We ran PBEsol ΔSCF on r2SCAN+rVV10 geometries on a surface Si atom (bonded to 4 Ni and Si, and to O of the adsorbate; 0.1 Å above the adsorbate-free surface's top heavy atom; one of 2 alike) beside reacted CF3COOH (split into OH (on Si) and C2F3O (on Ni and Si)) on bare NiSi (010) substrate (Pnma axes, b < a, c) (coverage 0.89 per nm²) (remark: its lab check passed, but had no case like this; the thin slab distorts; the surface is metastable, as it has a lower form; other products may be lower) and found that its Si 2p3/2 BE (vs. E_F, one-point calibration to experiment) is 99.88 eV and its Si 2p3/2 chemical shift referenced to the substrate's own Si 2p3/2 line is 0.11 eV.
When a C atom (in C6H17N2OZr; bonded to 2 H, N and C; one of 2 alike) of the adsorbed product of the step O-Zr(NEtMe)3* + H2O → O-Zr(NEtMe)2(OH)* + HNEtMe (earlier: Zr(NEtMe)4 binds at O-H and loses NEtMe as HNEtMe) on α-cristobalite SiO2(101) surface with 4.9 single silanol groups per nm² (coverage 0.61 per nm²) is calculated with HSE06 ΔSCF on r2SCAN+rVV10 geometries (remark: its lab check passed, but had no case like this; the product may have lower forms), the C 1s BE (vs. E_vac of the adsorbate-free surface, one-point calibration to experiment) is 290.67 eV.
When the reaction H* + H* → H2(g) (recombinative desorption) at neighbouring atoms of two dimers in one row (Si-H and Si-H) on otherwise clean Si(001)-2×1 with one Sn atom replacing the atom at the nearest equivalent top site not bonded to the site (2.36 nm² cell) is calculated with rev-vdW-DF2//r2SCAN+rVV10 (remark: not checked against measurements; a bare dimer is flat rather than buckled in some state), the net reaction energy to the desorbed, separated products is 1.45 eV and the ΔE_rxn (adsorbed products, before desorption) is 1.95 eV.
We ran r2SCAN+rVV10 on tricarbonyl(trimethylenemethane)ruthenium adsorbed on amorphous TiO2 surface with an OH density of 4.1 nm⁻² (1.46 nm² cell) (remark: not checked against measurements; one patch of a glass that a learned potential made) and found that its non-dissociative adsorption energy (negative if bound) is -0.84 eV.